DFT results

compound & case & functional & remark & result \\
\hline
a-SiO$_{2}$ & one CH4 molecule & transition-state theory on r2SCAN+rVV10 & not checked against measurements; a learned potential made the glass; uncertain by an order of magnitude or more; a real film may be far more permeable & dilute-gas permeability at 25 °C (log10 of the value in mol/(m s Pa), median of 5 cells) -41.5; dilute-gas permeability at 200 °C (log10 of the value in mol/(m s Pa), median of 5 cells) -31.8; dilute-gas permeability at 400 °C (log10 of the value in mol/(m s Pa), median of 5 cells) -26.8; dilute-gas permeability at 900 °C (log10 of the value in mol/(m s Pa), median of 5 cells) -21.6 \\
a-HfO$_{2}$ & one He atom, at one cell's bottleneck, in a ring of 4 Hf and 4 O atoms, centred 1.38 Å from the nearest atom of the undisturbed glass, closest contact He to O 1.94 Å & transition-state theory on r2SCAN+rVV10 & not checked against measurements; a learned potential made the glass; bonds of the glass change; uncertain by an order of magnitude or more; a real film may be far more permeable & log₁₀[P/(mol m⁻¹ s⁻¹ Pa⁻¹)] (that cell, dilute gas, 25 °C) -52.5; log₁₀[P/(mol m⁻¹ s⁻¹ Pa⁻¹)] (that cell, dilute gas, 200 °C) -38.0; log₁₀[P/(mol m⁻¹ s⁻¹ Pa⁻¹)] (that cell, dilute gas, 400 °C) -30.8 \\
Si$_{30}$C$_{10}$O$_{55}$H$_{30}$ model of organosilicate glass (SiCOH) with a methyl-to-silicon ratio of 1:3 & one CO2 molecule, at one cell's bottleneck, in a ring of 11 Si and 11 O atoms, centred 2.1 Å from the nearest atom of the undisturbed glass, closest contact O to H 2.34 Å & transition-state theory on r2SCAN+rVV10 & not checked against measurements; the glass is a bond-switching model; may hold only below about 10^5 Pa; uncertain by an order of magnitude or more; a real film may be far more permeable & log₁₀[P/(mol m⁻¹ s⁻¹ Pa⁻¹)] (that cell, dilute gas, 25 °C) -21.3 \\
organosilicate glass (SiCOH) with 25% of its bridges as Si-CH$_{2}$-Si (Si$_{32}$C$_{16}$O$_{48}$H$_{32}$ model) & one Xe atom, at one cell's bottleneck, in a ring of 11 Si, 3 C and 8 O atoms, centred 1.23 Å from the nearest atom of the undisturbed glass, closest contact Xe to H 2.44 Å & transition-state theory on r2SCAN+rVV10 & not checked against measurements; the glass is a bond-switching model; may hold only below about 10^4 Pa; uncertain by an order of magnitude or more; a real film may be far more permeable & log₁₀[P/(mol m⁻¹ s⁻¹ Pa⁻¹)] (that cell, dilute gas, 25 °C) -55.1 \\
hydrogenated amorphous carbon (a-C:H, 36 at.% H, C$_{96}$H$_{54}$ cell) & one triplet O2 molecule, at one cell's bottleneck, in a ring of 17 C atoms, centred 1.63 Å from the nearest atom of the undisturbed glass, closest contact O to H 1.96 Å & transition-state theory on r2SCAN+rVV10 & not checked against measurements; the glass is a bond-switching model; the search can miss sites where the gas takes an electron or reacts; may hold only below about 10^5 Pa; a lower path may be missing; uncertain by an order of magnitude or more; a real film may be far more permeable & log₁₀[P/(mol m⁻¹ s⁻¹ Pa⁻¹)] (that cell, dilute gas, 25 °C) -39.4 \\
BPSG with an atomic ratio B:P:Si = 3:2:14 (modeled as Si$_{28}$B$_{6}$P$_{4}$O$_{75}$) & one NO molecule & transition-state theory on r2SCAN+rVV10 & not checked against measurements; the glass is a bond-switching model; the search can miss sites where the gas takes an electron or reacts; uncertain by an order of magnitude or more; a real film may be far more permeable & dilute-gas permeability at 25 °C (log10 of the value in mol/(m s Pa), median of 5 cells) -24.0; dilute-gas permeability at 200 °C (log10 of the value in mol/(m s Pa), median of 5 cells) -20.7; dilute-gas permeability at 400 °C (log10 of the value in mol/(m s Pa), median of 5 cells) -19.0; dilute-gas permeability at 900 °C (log10 of the value in mol/(m s Pa), median of 5 cells) -17.1 \\
a-SiCN:H with 39 at.% H (modeled as Si$_{36}$N$_{22}$C$_{28}$H$_{54}$) & one CO2 molecule, at one cell's bottleneck, centred 1.96 Å from the nearest atom of the undisturbed glass, closest contact C to H 2.12 Å & transition-state theory on r2SCAN+rVV10 & not checked against measurements; the glass is a bond-switching model; for the intact gas, which may also react with the glass; uncertain by an order of magnitude or more; a real film may be far more permeable & log₁₀[P/(mol m⁻¹ s⁻¹ Pa⁻¹)] (that cell, dilute gas, 200 °C) -18.9; log₁₀[P/(mol m⁻¹ s⁻¹ Pa⁻¹)] (that cell, dilute gas, 400 °C) -17.9 \\
OSG network (SiCOH) of composition Si$_{27}$C$_{18}$O$_{45}$H$_{54}$ with 1.5 silicon atoms per CH3 group & one HCl molecule & transition-state theory on rev-vdW-DF2 on r2SCAN+rVV10 geometries & not checked against measurements; the glass is a bond-switching model; uncertain by an order of magnitude or more; a real film may be far more permeable; in some cells one of the path's saddles is unconfirmed, so the barrier may be too low, or a lower path may be missing, or the top is approximate, as no saddle converged, or what the saddle joins is unconfirmed & dilute-gas permeability at 200 °C (log10 of the value in mol/(m s Pa), median of 5 cells) -16.5; dilute-gas permeability at 400 °C (log10 of the value in mol/(m s Pa), median of 5 cells) -15.8 \\
a-Si:H with C_H = 10 at.% (simulation cell: H$_{12}$Si$_{108}$) & one Ne atom, at one cell's bottleneck, in a ring of 9 Si atoms, centred 2.25 Å from the nearest atom of the undisturbed glass, closest contact Ne to Si 2.47 Å & transition-state theory on r2SCAN+rVV10 & not checked against measurements; a learned potential made the glass; uncertain by an order of magnitude or more; a real film may be far more permeable & log₁₀[P/(mol m⁻¹ s⁻¹ Pa⁻¹)] (that cell, dilute gas, 25 °C) -58.6; log₁₀[P/(mol m⁻¹ s⁻¹ Pa⁻¹)] (that cell, dilute gas, 200 °C) -42.0; log₁₀[P/(mol m⁻¹ s⁻¹ Pa⁻¹)] (that cell, dilute gas, 400 °C) -33.6 \\
methyl-terminated OSG (SiCOH) with Me/Si = 1.0 (Si$_{22}$C$_{22}$O$_{33}$H$_{66}$ cell) & one He atom & transition-state theory on PBE0-D3(BJ) on r2SCAN+rVV10 geometries & not checked against measurements; the glass is a bond-switching model; uncertain by an order of magnitude or more; a real film may be far more permeable; in some cells the top is approximate, as no saddle converged & dilute-gas permeability at 25 °C (log10 of the value in mol/(m s Pa), median of 5 cells) -16.5; dilute-gas permeability at 200 °C (log10 of the value in mol/(m s Pa), median of 5 cells) -15.1; dilute-gas permeability at 400 °C (log10 of the value in mol/(m s Pa), median of 5 cells) -14.4 \\
fluorine-doped silicate glass (SiOF) with 7 at% F (Si$_{36}$F$_{8}$O$_{68}$ supercell) & one HCl molecule & transition-state theory on PBE0-D3(BJ) on r2SCAN+rVV10 geometries & not checked against measurements; the glass is a bond-switching model; uncertain by an order of magnitude or more; a real film may be far more permeable & dilute-gas permeability at 200 °C (log10 of the value in mol/(m s Pa), median of 5 cells) -22.9; dilute-gas permeability at 400 °C (log10 of the value in mol/(m s Pa), median of 5 cells) -20.5; dilute-gas permeability at 900 °C (log10 of the value in mol/(m s Pa), median of 5 cells) -18.0 \\
hydrogen-free a-SiOC containing 9 at.% carbon (Si$_{42}$C$_{10}$O$_{64}$ cell) & one H2O molecule, at one cell's bottleneck, centred 2.4 Å from the nearest atom of the undisturbed glass, closest contact H to O 1.98 Å & transition-state theory on r2SCAN+rVV10 & not checked against measurements; the glass is a bond-switching model; for the intact gas, which may also react with the glass; the gas only turns or shifts at the saddle; the top is approximate, as no saddle converged; uncertain by an order of magnitude or more; a real film may be far more permeable & log₁₀[P/(mol m⁻¹ s⁻¹ Pa⁻¹)] (that cell, dilute gas, 200 °C) -14.4; log₁₀[P/(mol m⁻¹ s⁻¹ Pa⁻¹)] (that cell, dilute gas, 400 °C) -14.5; log₁₀[P/(mol m⁻¹ s⁻¹ Pa⁻¹)] (that cell, dilute gas, 900 °C) -14.3 \\
a-HfSiO$_{4}$ & one triplet O2 molecule & transition-state theory on PBE0-D3(BJ) on r2SCAN+rVV10 geometries & not checked against measurements; a learned potential made the glass; the search can miss sites where the gas takes an electron or reacts; uncertain by an order of magnitude or more; a real film may be far more permeable; in some cells the energy may include a settling of the glass & dilute-gas permeability at 25 °C (log10 of the value in mol/(m s Pa), median of 5 cells) -41.6; dilute-gas permeability at 200 °C (log10 of the value in mol/(m s Pa), median of 5 cells) -31.9; dilute-gas permeability at 400 °C (log10 of the value in mol/(m s Pa), median of 5 cells) -27.0; dilute-gas permeability at 900 °C (log10 of the value in mol/(m s Pa), median of 5 cells) -21.9 \\
a-BN (sp²) & one NH3 molecule & transition-state theory on PBE0-D3(BJ) on r2SCAN+rVV10 geometries & not checked against measurements; the glass is a bond-switching model; may hold only below about 10^-11 Pa; for the intact gas, which may also react with the glass; uncertain by an order of magnitude or more; a real film may be far more permeable; in some cells a lower path may be missing, or the barrier is only a lower bound for its path, or one of the path's saddles is unconfirmed, so the barrier may be too low & dilute-gas permeability at 25 °C (log10 of the value in mol/(m s Pa), median of 5 cells) -57.7 \\
hydrogenated amorphous silicon carbide (SiC:H) with 42% H (modelled as Si40C44H60) & one NH3 molecule, at one cell's bottleneck, centred 1.63 Å from the nearest atom of the undisturbed glass, closest contact H to H 1.65 Å & transition-state theory on r2SCAN+rVV10 & not checked against measurements; the glass is a bond-switching model; a lower path may be missing; uncertain by an order of magnitude or more; a real film may be far more permeable & log₁₀[P/(mol m⁻¹ s⁻¹ Pa⁻¹)] (that cell, dilute gas, 25 °C) -30.6; log₁₀[P/(mol m⁻¹ s⁻¹ Pa⁻¹)] (that cell, dilute gas, 200 °C) -25.0; log₁₀[P/(mol m⁻¹ s⁻¹ Pa⁻¹)] (that cell, dilute gas, 400 °C) -22.1 \\
amorphous SiBCN with 8% H (modelled as Si28B24N54C8H10) & one H2 molecule, at one cell's bottleneck, in a ring of 3 Si, 4 B, 1 C and 6 N atoms, centred 1.54 Å from the nearest atom of the undisturbed glass, closest contact H to H 1.79 Å & transition-state theory on r2SCAN+rVV10 & not checked against measurements; the glass is a bond-switching model; for the intact gas, which may also react with the glass; uncertain by an order of magnitude or more; a real film may be far more permeable & log₁₀[P/(mol m⁻¹ s⁻¹ Pa⁻¹)] (that cell, dilute gas, 25 °C) -25.3; log₁₀[P/(mol m⁻¹ s⁻¹ Pa⁻¹)] (that cell, dilute gas, 200 °C) -20.9; log₁₀[P/(mol m⁻¹ s⁻¹ Pa⁻¹)] (that cell, dilute gas, 400 °C) -18.6 \\
PSG with a 1:8 P:Si atomic ratio (modeled as Si$_{32}$P$_{4}$O$_{74}$) & one CO molecule, at one cell's bottleneck, centred 2.24 Å from the nearest atom of the undisturbed glass, closest contact C to O 2.58 Å & transition-state theory on r2SCAN+rVV10 & not checked against measurements; the glass is a bond-switching model; what the saddle joins is unconfirmed; the top is approximate, as no saddle converged; uncertain by an order of magnitude or more; a real film may be far more permeable & log₁₀[P/(mol m⁻¹ s⁻¹ Pa⁻¹)] (that cell, dilute gas, 25 °C) -28.6; log₁₀[P/(mol m⁻¹ s⁻¹ Pa⁻¹)] (that cell, dilute gas, 200 °C) -23.8; log₁₀[P/(mol m⁻¹ s⁻¹ Pa⁻¹)] (that cell, dilute gas, 400 °C) -21.3; log₁₀[P/(mol m⁻¹ s⁻¹ Pa⁻¹)] (that cell, dilute gas, 900 °C) -18.7 \\
amorphous SiOCN (hydrogen content 11 at.%, cell composition Si$_{40}$O$_{40}$N$_{18}$C$_{10}$H$_{14}$) & one Xe atom, at one cell's bottleneck, in a ring of 8 Si, 1 C, 2 N and 5 O atoms, centred 2.14 Å from the nearest atom of the undisturbed glass, closest contact Xe to H 2.49 Å & transition-state theory on r2SCAN+rVV10 & not checked against measurements; the glass is a bond-switching model; uncertain by an order of magnitude or more; a real film may be far more permeable & log₁₀[P/(mol m⁻¹ s⁻¹ Pa⁻¹)] (that cell, dilute gas, 200 °C) -30.8; log₁₀[P/(mol m⁻¹ s⁻¹ Pa⁻¹)] (that cell, dilute gas, 400 °C) -25.9 \\
a-Si$_{2}$N$_{2}$O & one Ar atom, at one cell's bottleneck, in a ring of 6 Si, 5 N and 1 O atoms, centred 1.56 Å from the nearest atom of the undisturbed glass, closest contact Ar to O 2.23 Å & transition-state theory on r2SCAN+rVV10 & not checked against measurements; a learned potential made the glass; uncertain by an order of magnitude or more; a real film may be far more permeable & log₁₀[P/(mol m⁻¹ s⁻¹ Pa⁻¹)] (that cell, dilute gas, 25 °C) -118.8; log₁₀[P/(mol m⁻¹ s⁻¹ Pa⁻¹)] (that cell, dilute gas, 200 °C) -80.2; log₁₀[P/(mol m⁻¹ s⁻¹ Pa⁻¹)] (that cell, dilute gas, 400 °C) -60.7; log₁₀[P/(mol m⁻¹ s⁻¹ Pa⁻¹)] (that cell, dilute gas, 900 °C) -41.0 \\
a-Al$_{2}$O$_{3}$ & one Ar atom, at one cell's bottleneck, in a ring of 5 Al and 5 O atoms, centred 1.9 Å from the nearest atom of the undisturbed glass, closest contact Ar to Al 2.46 Å & transition-state theory on r2SCAN+rVV10 & not checked against measurements; a learned potential made the glass; bonds of the glass change; uncertain by an order of magnitude or more; a real film may be far more permeable & log₁₀[P/(mol m⁻¹ s⁻¹ Pa⁻¹)] (that cell, dilute gas, 25 °C) -97.4; log₁₀[P/(mol m⁻¹ s⁻¹ Pa⁻¹)] (that cell, dilute gas, 200 °C) -66.7; log₁₀[P/(mol m⁻¹ s⁻¹ Pa⁻¹)] (that cell, dilute gas, 400 °C) -51.2 \\
amorphous SiO2 with one OH group to six Si (modelled as Si36O75H6) & one Ar atom, at one cell's bottleneck, in a ring of 11 Si and 11 O atoms, centred 1.51 Å from the nearest atom of the undisturbed glass, closest contact Ar to H 2.49 Å & transition-state theory on r2SCAN+rVV10 & not checked against measurements; the glass is a bond-switching model; uncertain by an order of magnitude or more; a real film may be far more permeable & log₁₀[P/(mol m⁻¹ s⁻¹ Pa⁻¹)] (that cell, dilute gas, 25 °C) -37.5; log₁₀[P/(mol m⁻¹ s⁻¹ Pa⁻¹)] (that cell, dilute gas, 200 °C) -28.8; log₁₀[P/(mol m⁻¹ s⁻¹ Pa⁻¹)] (that cell, dilute gas, 400 °C) -24.4 \\
a-Si$_{4}$O$_{5}$N$_{2}$ & one CH4 molecule, at one cell's bottleneck, in a ring of 6 Si, 1 N and 5 O atoms, centred 2.07 Å from the nearest atom of the undisturbed glass, closest contact H to O 1.82 Å & transition-state theory on r2SCAN+rVV10 & not checked against measurements; a learned potential made the glass; uncertain by an order of magnitude or more; a real film may be far more permeable & log₁₀[P/(mol m⁻¹ s⁻¹ Pa⁻¹)] (that cell, dilute gas, 25 °C) -74.8; log₁₀[P/(mol m⁻¹ s⁻¹ Pa⁻¹)] (that cell, dilute gas, 200 °C) -53.0; log₁₀[P/(mol m⁻¹ s⁻¹ Pa⁻¹)] (that cell, dilute gas, 400 °C) -42.0; log₁₀[P/(mol m⁻¹ s⁻¹ Pa⁻¹)] (that cell, dilute gas, 900 °C) -30.7 \\
borosilicate glass (Si$_{30}$B$_{8}$O$_{72}$ model, Si:B = 15:4) & one H2 molecule, at one cell's bottleneck, in a ring of 8 Si and 8 O atoms, centred 2.09 Å from the nearest atom of the undisturbed glass, closest contact H to O 2.41 Å & transition-state theory on r2SCAN+rVV10 & not checked against measurements; the glass is a bond-switching model; uncertain by an order of magnitude or more; a real film may be far more permeable & log₁₀[P/(mol m⁻¹ s⁻¹ Pa⁻¹)] (that cell, dilute gas, 25 °C) -18.1; log₁₀[P/(mol m⁻¹ s⁻¹ Pa⁻¹)] (that cell, dilute gas, 200 °C) -16.0; log₁₀[P/(mol m⁻¹ s⁻¹ Pa⁻¹)] (that cell, dilute gas, 400 °C) -14.8; log₁₀[P/(mol m⁻¹ s⁻¹ Pa⁻¹)] (that cell, dilute gas, 900 °C) -13.6 \\
a-SiCN:H with 21 at.% H (modeled as Si$_{46}$N$_{32}$C$_{26}$H$_{28}$) & one NH3 molecule & transition-state theory on r2SCAN on r2SCAN+rVV10 geometries & not checked against measurements; the glass is a bond-switching model; for the intact gas, which may also react with the glass; uncertain by an order of magnitude or more; a real film may be far more permeable; in some cells one of the path's saddles is unconfirmed, so the barrier may be too low, or a lower path may be missing, or counted from a lower form of the glass & dilute-gas permeability at 200 °C (log10 of the value in mol/(m s Pa), median of 5 cells) -40.0; dilute-gas permeability at 400 °C (log10 of the value in mol/(m s Pa), median of 5 cells) -32.9 \\